Computed values

We ran r2SCAN molecular dynamics on a primary knock-on silicon atom in SiO₂ (α-quartz structure, bonded to 4 O, 180-atom cell at 0 K, kicked about 3° off [11-20], 56° from pointing at a bonded neighbour, on a line that passes 0.3 Å from the Si atom 4.9 Å ahead) (remark: not checked against measurements) and found that its energy stored in the relaxed damage (after a recoil of 35.7 eV) is 6.78 eV, its energy stored in the relaxed damage (after a recoil of 39.1 eV) is 9.45 eV and its energy stored in the relaxed damage (after a recoil of 42.8 eV) is 16.54 eV.

When Sn on Bi's site in BiSbTe3 in P2/m (an ordered alloy) is calculated with r2SCAN+rVV10, the Bader charge of the Sn atom (defect charge -1) is 0.67 e.

When the Zr-Lu pair (Zr_Hf–Lu_Hf) in monoclinic HfO₂ (charge 0, spin 1/2, about C1 symmetry, nucleus: Hf with 7 O at 2.04 to 2.21 Å, 2.21 Å from the atom with the most spin) is calculated with r2SCAN on HSE06 geometries (remark: the isotropic part lacks core polarization), the isotropic ¹⁷⁷Hf hyperfine coupling a is -13.6 MHz and the axial ¹⁷⁷Hf hyperfine coupling b (A∥ = a + 2b) is -0.57 MHz.

When a Ga atom (with a share of the trapped electrons; neighbours O at 1.85, 1.91 and 2.02 Å; nearest metal In at 2.67 Å; 1.52 Å from the defect) at an O vacancy (charge 0; the missing O was bonded to 1 In, 1 Ga and 1 Zn; nearest metals Ga at 1.5 Å, In at 1.6 Å, Zn at 2.2 Å, Ga at 3.3 Å and Ga at 3.6 Å) in amorphous In-Ga-Zn oxide (In:Ga:Zn = 1:4:1) is calculated with HSE06 on r2SCAN geometries (remark: such values missed their lab check; a learned potential made the glass), the quadrupole coupling C_Q of ⁷¹Ga is 28.8 MHz and the field-gradient asymmetry η is 0.77.

We ran r2SCAN-D4//ωB97X-D3(BJ) on the gas-phase ion-pair formation e⁻ + MnCp(CO)2(N2) → MnCp(CO)(N2)⁻ + CO⁺ + e⁻ (remark: not checked against measurements; the double hybrid and the other functionals disagree) and found that its thermochemical threshold energy at 0 K is 14.73 eV.

When substitutional Be on the Ti site in amorphous TiN (mean over sites) is calculated with PBEsol on r2SCAN geometries (remark: not checked against measurements; a learned potential made the glass; only 2 sites gave a value; sites were chosen for an easy hop of the host's atom), the binding energy to a neighbouring Ti vacancy (positive if they attract) is -0.13 eV.

We ran HISS on N on O's site next to a vacancy of Zn in wurtzite ZnO in P63mc (net spin 2 μB at charge -1 and 1 μB at charge -2) (remark: one charge is never the lowest (negative U); such values missed their lab check) and found that its vertical emission energy if radiative (electron capture at charge -1) is 0.26 eV, its vertical photoionization energy (electron release from charge -2) is 2.40 eV, its vertical emission energy if radiative (hole capture at charge -2) is 1.06 eV and its vertical photoionization energy (hole release from charge -1) is 3.20 eV.

When migration of the Ar interstitial in anatase TiO₂ in I4₁/amd (path: the lowest for long-range travel, charge 0) is calculated with HSE06 (remark: a rival form or path lies close; not checked against measurements), the migration volume (positive if pressure raises the barrier) is 6.4 Å³, the slope of the migration barrier with tensile biaxial strain in the (001) plane is 35 meV/%, the slope of the migration barrier with tensile strain under uniaxial stress along [100] (minimum over orientations) is -130 meV/% and the slope of the migration barrier with tensile strain under uniaxial stress along [100] (maximum over orientations) is 157 meV/%.